Computed values

[a mean-field microkinetic model on RPBE//rev-vdW-DF2 (worse than guessing on published processes)] thermal ALD of CoAl onto the (110) surface of CoAl, Al/Co-terminated, from Co(N,N,N′,N′-tetramethylethylenediamine)Cl2, AlCl3 and H2 in sequence, doses: 10 Pa for 2 s then 100 Pa for 10 s then 100 Pa for 10 s, with 5 s purges, tmeda: tetramethylethylenediamine (remark: this model missed its lab check; the model has no sink for the precursor's carbon, so any that stays limits growth; no growth of CoAl; that may be false, as this functional puts deposition too far uphill): net growth per cycle of aluminum at a deposition temperature of 400 °C = 0.00 atoms/nm², net growth per cycle of cobalt at a deposition temperature of 400 °C = 0.11 atoms/nm²
[a mean-field microkinetic model on rev-vdW-DF2 (worse than guessing on published processes)] thermal ALD of Ni2Al3 on Al-terminated Ni2Al3(10-11) using NiCl2 and then AlH(CH3)2, doses: 10 Pa for 2 s then 100 Pa for 10 s, with 5 s purges (remark: this model missed its lab check; growth may be false or begin too cold, as the functionals may put it too far downhill; growth from the precursor alone may be false; the cycles deposit an excess of the co-reactant's metal, off the film's composition, with solid C favoured; the amount may depend on the film's assumed reach; the co-reactant alone keeps depositing its own metal): net growth per cycle of aluminum at a deposition temperature of 300 °C = 980000 atoms/nm², net growth per cycle of nickel at a deposition temperature of 300 °C = 27 atoms/nm²
[a mean-field microkinetic model on optB88-vdW//rev-vdW-DF2 (worse than guessing on published processes)] thermal ALD of RuAl on Al/Ru-terminated RuAl(110) from Ru(dmbd)(CO)3, then Al(CH3)3, doses: 10 Pa for 2 s then 100 Pa for 10 s, with 5 s purges, dmbd: 2,3-dimethylbutadiene (remark: this model missed its lab check; the model has no sink for the precursor's carbon, so any that stays limits growth; no growth of RuAl, with solid C favoured; that may be false, as this functional puts deposition too far uphill; not yet steady): net growth per cycle of aluminum at a deposition temperature of 100 °C = 0.011 atoms/nm², net growth per cycle of ruthenium at a deposition temperature of 100 °C = 0.00 atoms/nm²
[a mean-field microkinetic model on optB88-vdW//rev-vdW-DF2 (worse than guessing on published processes)] thermal ALD of CuAl2 on Al/Cu-terminated θ-CuAl2(101) from Cu(hfac)(vtms), then AlH3(N(CH3)3), doses: 10 Pa for 2 s then 100 Pa for 10 s, with 5 s purges, hfac: hexafluoroacetylacetonate, vtms: vinyltrimethylsilane, SiC5H12 (remark: this model missed its lab check; the precursor already loosens a ligand as it lands; the model has no sink for the precursor's carbon, so any that stays limits growth; some by-products' volatility is assumed; saturation is unsure, as dense layers rebuild the surface; the cycles deposit an excess of the co-reactant's metal, with solid Al2O3 favoured; the co-reactant alone keeps depositing its own metal; not yet steady): net growth per cycle of aluminum at a deposition temperature of 300 °C = 110000 atoms/nm², net growth per cycle of copper at a deposition temperature of 300 °C = 0.0083 atoms/nm²
[a mean-field microkinetic model on rev-vdW-DF2 (worse than guessing on published processes)] thermal ALD cycle for NiAl on the Al-terminated (100) face of NiAl (first half-cycle Ni(Me-amd)2, second half-cycle Al(CH3)3), doses: 10 Pa for 2 s then 100 Pa for 10 s, with 5 s purges, Me-amd: N,N'-dimethylacetamidinate (remark: this model missed its lab check; growth from the precursor alone may be false; the precursor already loosens a ligand as it lands; the model has no sink for the precursor's carbon, so any that stays limits growth; the cycles deposit an excess of the co-reactant's metal, with solid C favoured; the co-reactant alone keeps depositing its own metal): net growth per cycle of aluminum at a deposition temperature of 400 °C = 3.6 atoms/nm², net growth per cycle of nickel at a deposition temperature of 400 °C = 0.00 atoms/nm²
[a mean-field microkinetic model on optB88-vdW//rev-vdW-DF2 (worse than guessing on published processes)] thermal ALD of Al3Ti on Al-terminated Al3Ti(110) using Ti(CH3)Cl3 and then Al(C2H5)3, doses: 10 Pa for 2 s then 100 Pa for 10 s, with 5 s purges (remark: this model missed its lab check; growth from the precursor alone may be false; the model has no sink for the precursor's carbon, so any that stays limits growth; saturation is unsure, as dense layers rebuild the surface; self-limited growth, off the film's composition, with solid TiC favoured): net growth per cycle of aluminum at a deposition temperature of 300 °C = 0.13 atoms/nm², net growth per cycle of titanium at a deposition temperature of 300 °C = 0.36 atoms/nm², net growth per cycle of aluminum at a deposition temperature of 400 °C = 4.6 atoms/nm², net growth per cycle of titanium at a deposition temperature of 400 °C = 3.7 atoms/nm²
[a mean-field microkinetic model on RPBE//rev-vdW-DF2 (worse than guessing on published processes)] thermal ALD of ZrAl3 on Al-terminated D023-ZrAl3(110) from Zr(N(CH3)2)4, then Al(CH3)3, doses: 10 Pa for 2 s then 100 Pa for 10 s, with 5 s purges (remark: this model missed its lab check; growth from the precursor alone may be false; the model has no sink for the precursor's carbon, so any that stays limits growth; saturation is unsure, as dense layers rebuild the surface; the cycles deposit an excess of the co-reactant's metal, with solid C favoured; the co-reactant alone keeps depositing its own metal; not yet steady): net growth per cycle of aluminum at a deposition temperature of 400 °C = 1.8 atoms/nm², net growth per cycle of zirconium at a deposition temperature of 400 °C = 0.00 atoms/nm²